Simulation summary

orthorhombic Au4Br3Cl in Cmm2, no. 35 / r²SCAN+rVV10 / distance to the convex hull: 12 meV per atom / energy of cohesion: 2.78 eV per atom / D_calc: 8.33 g/cm^3 / formation energy with SOC: -0.127 eV per atom
wolframite-type MnO4Re in P2/c, no. 13 / r²SCAN+U shifted to the HSE06 gap / computed absorption onset relative to the band gap: 0.11 eV / lowest photon energy with direct absorption coefficient α_dir ≥ 10 μm⁻¹: 1.78 eV / α_dir(589 nm): 23 per μm / photovoltaic efficiency limit of a 0.5 μm film from direct optical transitions: 27.7 %
tetragonal Hf4Rh5Zr in P4/mmm, no. 123 / r2SCAN / unscreened Drude ħω_p: 5.27 eV / minimum unscreened plasma energy over polarizations: 3.05 eV / lowest plasmon energy ħω_pl: 12.20 eV / −Re(ε)/Im(ε) at a wavelength of 633 nm: 0.49 / α_s (opaque sample): 39 % / light transmittance τ_v of a 10 nm layer: 47 %
orthorhombic Ag3F8V in C222, no. 21 / r2SCAN (remark: elastically unstable) / elastic constant C11: 11.5 GPa / elastic constant C12: 12.5 GPa / elastic constant C13: 12.8 GPa / elastic constant C22: 29.8 GPa / elastic constant C23: 24.5 GPa / elastic constant C33: 50.2 GPa
K2NpZr2S6 in C2/m / r²SCAN+rVV10 / N(E_F): 0.39 per eV per atom
rhombohedral F3SrTl in R3c, no. 161 / r²SCAN shifted to the HSE06 gap / refractive index extrapolated to infinite wavelength: 1.66 / electronic dielectric constant: 2.75 / 589 nm refractive index: 1.69 / long-wavelength Δn: 0.010 / Δn at 589 nm: 0.012 / Abbe number V_d: 34
Sc3MgPt4 in P4/mmm / r2SCAN / ω_p: 6.88 eV / rms electron group velocity at E_F: 7.91 ×10⁵ m/s / figure of merit ρ_0λ: 8.57 ×10⁻¹⁶ Ω m² / minimum plasma energy ħω_p: 6.79 eV / highest plasma frequency ω_p in any direction: 7.07 eV / ρλ along the most favorable axis: 8.00 ×10⁻¹⁶ Ω m²
triclinic Br6CuHgNa2 in P1, no. 1 / r²SCAN+rVV10 / electron effective mass: 13.00 m₀
Pd3Ag2Au in P21/m / r2SCAN / average Bader charge of Pd: -0.06 e / average Bader charge of Ag: 0.19 e / average Bader charge of Au: -0.21 e
tetragonal Si2TiZr2 in P4/mbm, no. 127 / r2SCAN / computed E_g: 0.00 eV
trigonal Au4Ga3Sb3 in P3m1, no. 156 / r2SCAN / Im ε_inter at ħω = 0.5 eV: 133 / Im ε_inter at ħω = 0.75 eV: 93 / Im ε_inter at ħω = 1 eV: 60 / Im ε_inter at ħω = 1.25 eV: 46 / Im ε_inter at ħω = 1.5 eV: 39 / Im ε_inter at ħω = 2 eV: 25
orthorhombic NiPdY2 in Pmn21, no. 31 / r2SCAN / CIELAB lightness: 79 / CIELAB a* (+ red, − green): -1 / yellowness (b*): 3 / chroma in the CIE L*a*b* colour space: 3